Crystal, Symmetry, Functional, Result
C15 Pt2Yb, -, DFT (r2SCAN), free-carrier plasma energy without interband screening 4.32 eV; energy of the lowest-lying plasmon 13.66 eV; −ε1/ε2 at 633 nm 0.18; percentage of solar radiation absorbed by an opaque slab 37 %; T_lum (film thickness 10 nm) 28 %; absorptive part ε2 of the interband dielectric function averaged from 800 to 2500 nm 43
SnAuTe4, "P2/m, #10", r2SCAN+rVV10, free-carrier plasma energy without interband screening 3.23 eV; minimum unscreened plasma energy over polarizations 1.88 eV; energy of the lowest-lying plasmon 15.22 eV; percentage of solar radiation absorbed by an opaque slab 54 %; T_lum (film thickness 10 nm) 36 %; spectral extent of optical hyperbolicity 0.00 eV